{"compound": "Ba16Hf7GeO32", "space_group": "P4/mmm", "method": "DFT (r2SCAN)", "compression modulus [GPa]": 117}